We ran AMSET (on r2SCAN's bands) on rhombohedral SnGe2N4 (#166) (wavelength: 355, thickness: 2000, diameter: 50, bias: 3, gap: HSE06, bands: semilocal, electron mobility: 294) (remark: with an input set by hand) and found that its mobility of holes in the photodiode is 44.1 cm²/(V s). We ran a device simulation on DFT inputs on monoclinic Sn3PbO8 (#3) (wavelength: 355, thickness: 2000, diameter: 50, bias: 3, gap: HSE06, bands: semilocal, hole mobility: 12.7) (remark: with an input set by hand) and found that its mobility of holes in the photodiode is 12.7 cm²/(V s). When chalcopyrite magnesium germanium arsenide (wavelength: 670, thickness: 2500, diameter: 30, bias: 5, gap: HSE06, bands: semilocal, hole mobility: 130) is calculated with a device simulation on DFT inputs (remark: with an input set by hand), the mobility of holes in the photodiode is 130.0 cm²/(V s).